First-principles data

DD-PBE0 on HSE06 geometries predicts that the silicon self-interstitial in beta-silicon carbide (3C polytype, q = +3, S = 1/2, near-C3v symmetry) (remark: the cell is far too small for this state) has a net spin on all the C atoms of 0.23 electrons and a net spin on all the Si atoms of 0.78 electrons.
DFT-HSE06 gives a defect pair of magnesium on the aluminum site and zirconium on the aluminum site in sapphire (aluminum oxide) (most stable configuration of each charge state) (remark: the supercell may bias an open shell's anisotropy; not checked against measurements) a slope of the formation energy with tensile biaxial strain in the (001) plane (charge -1, Fermi level at the valence band top) of -538 meV/%, a slope of the formation energy with tensile strain under uniaxial stress along [100] (charge -1, Fermi level at the valence band top, minimum over orientations) of -205 meV/% and a slope of the formation energy with tensile strain under uniaxial stress along [100] (charge -1, Fermi level at the valence band top, maximum over orientations) of -174 meV/%.
r2SCAN+rVV10 on rev-vdW-DF2 geometries gives an ordered monolayer of the amine C10H6F17N (R-NH2 → RNH2*, R = 1H,1H,2H,2H-perfluorodecyl) on clean Rh(111) single-crystal surface (packing density 2.68 molecules/nm², 1 per supercell) (remark: not checked against measurements) a reaction energy per molecule (from the uncoated surface and the gas, negative if favourable) of -2.25 eV and a work function of the uncoated surface of 5.24 eV.
RPBE on r2SCAN geometries predicts that lanthanum on the hafnium site in hafnium nitride (Fm-3m, #225) (remark: not checked against measurements) has a solution energy (against bulk La and bulk Hf) of 1.74 eV.
B3LYP-D4/C-PCM gives TS2 (Ti(OH)F2-OTi(OH)3 + HCl, Ti–O cleavage, TiO2 cluster model, aq.) (3 further explicit waters, etchant at 1 mol/L, its parts already together, a path on which the metal first binds the new group; at this point: Ti-O breaks) a Ti-O distance (bond to the leaving group) of 3.089 Å and a magnitude of the imaginary frequency of 58 cm-1.
r2SCAN+rVV10//rev-vdW-DF2 predicts that the elementary step CH3NH* → CH2NH* + H* on the Al/Cu-terminated θ-CuAl2(101) surface (remark: not checked against measurements) has a reaction energy (each species adsorbed separately) of 0.52 eV.
DFT-r2SCAN predicts that platinum on the gallium site in luzonite-type Ga3AlAs4 (alloy with an ordered atomic arrangement) (remark: the spin is unsure) has a unpaired electrons (charge +2) of 1, a unpaired electrons (charge -2) of 1 and a local moment on the Pt atom (charge +2, in its PAW sphere) of 0.23 μB.
DFT-HSE06 predicts that a Si dangling bond (backed by two Si and one Ge, a centre of the Pb family) with added O near the interface of SiO2 on Si0.75Ge0.25(001) coherently strained to Si (within Si0.75Ge0.25, 0.9 Å from interface no. 1) (remark: one site in one model; the passivant also bonds to other atoms) has a net spin moment (charge state +1) of 0.00 μB, a length of the O atom's shortest bond, to Si (charge state +1) of 1.630 Å and an intrinsic atomic orbital (IAO) charge of the O atom (charge state +1) of -0.87 e.
RPBE + Boltzmann transport predicts that C14 YOs2 (P63/mmc) (remark: the same calculation in r2SCAN missed its lab check; the phonons aren't converged; the lattice has imaginary phonons at 295 K in one or more functionals; the mean free path is too short for Boltzmann transport to be reliable) has an electron mean free path at 295 K, as ρλ over the phonon-limited resistivity (along a) of 1.17 nm, an electron mean free path at 295 K, as ρλ over the phonon-limited resistivity (along c) of 1.15 nm, a current-weighted electron mean free path at 295 K (along a) of 1.45 nm and a current-weighted electron mean free path at 295 K (along c) of 1.31 nm.
r2SCAN ΔSCF on r2SCAN+rVV10 geometries predicts that a surface Hf atom (bonded to 5 O and N, and to F of the adsorbate; 1.3 Å below the adsorbate-free surface's top heavy atom) beside reacted F2 (split into F (on N) and F (on Hf)) on monoclinic HfO2(001) after amination, with bridge-bonded NH2 at 3.8 nm⁻² and bridge-bonded OH at 3.8 nm⁻² (adsorbed at a surface density of 0.95 × 10¹⁴ per cm²) (remark: its lab check passed, but had no case like this; the surface is metastable, as it has a lower form; its calibration, in a metal, may not carry over; other products may be lower; less sure for a transition metal in a compound) has a core-level Hf 4f7/2 binding energy (from the vacuum level of the adsorbate-free surface, calibrated to one measured line) of 20.89 eV.
PBEsol on r2SCAN geometries gives the recoil ejection of Mo from the surface of bare β-Mo2N(001) (kick along the outward normal to the Mo atom, which has 2 Mo-N bonds to the surface and lies 0.43 Å below the highest atom, 1.44 nm² cell at 0 K) (remark: not checked against measurements) a frozen-atom removal energy (to take neutral Mo far away with every atom frozen) of 9.34 eV.
DD-PBE0 on HSE06 geometries predicts that Al on Sn's site next to F on O's site in rutile SnO2 (P42/mnm) (charge +1, spin 1/2, about Cs symmetry, nucleus: Sn with 6 O at 2.06 to 2.07 Å, 4.62 Å from the atom with the most spin) (remark: the isotropic part lacks core polarization) has an isotropic ¹¹⁹Sn hyperfine coupling a of 14.3 MHz and an axial ¹¹⁹Sn hyperfine coupling b (A∥ = a + 2b) of 0.36 MHz.
r2SCAN+rVV10 gives a shorted capacitor of wurtzite Ga0.67Sc0.33N (0001) between Ni-ended NiAl(001) electrodes (8 cation planes thick, ordered alloy with zigzag chains of the rarer cation, CsCl-type NiAl strained to fit the film, abrupt single-domain model) (remark: this method missed its lab check; includes any change in the interface's bonding) a change in the electron barrier on polarization switching (pointing away from the electrode minus toward it) of 0.41 eV and an effective screening length of 0.016 Å.
DFT-HSE06 gives the nitrogen-vacancy–oxygen complex near the interface of Si3N4-capped polar Al0.25Ga0.75N (1.4 Å into amorphous Si3N4 from interface 2 (N face, (000-1), of Al0.25Ga0.75N)) (remark: one site in one model) a net spin moment (charge state -1) of 0.00 μB, a length of the O atom's shortest bond, to Si (charge state -1) of 1.616 Å and an intrinsic atomic orbital (IAO) charge of the O atom (charge state -1) of -0.90 e.
transition-state theory with Eckart tunneling on r2SCAN-D4//ωB97X-D3(BJ) predicts that the homogeneous gas-phase protolytic reaction between Mo(NH2)2Cl3 and NH3 producing Mo(NH2)3Cl2 and HCl (remark: the same calculation in ωB97M-V missed its lab check on rates) has a log10 of the rate constant in cm³ molecule⁻¹ s⁻¹ (100 °C, high-pressure limit) of -14.7, a log10 of the rate constant in cm³ molecule⁻¹ s⁻¹ (200 °C, high-pressure limit) of -14.0, a log10 of the rate constant in cm³ molecule⁻¹ s⁻¹ (300 °C, high-pressure limit) of -13.9 and a log10 of the rate constant in cm³ molecule⁻¹ s⁻¹ (400 °C, high-pressure limit) of -13.8.
HISS gives a Si dangling bond (backed by three C) with added O near the interface of nitrided SiO2 on the polar faces of 4H-SiC (0.7 Å into 4H-SiC from interface 1, Si face (0001) of 4H-SiC against nitrided SiO2) (remark: one site in one model; the site was built around H, so may be tight; a lower structure may be missing; the passivant also bonds to other atoms; a nearby site is lower; a lower state of another sort isn't counted; not checked against measurements) a binding energy (positive if bound) relative to a free O atom (charge +1 before and after) of 3.02 eV and a binding energy (positive if bound) relative to a free O atom (Fermi level at the VBM of 4H-SiC) of 3.02 eV.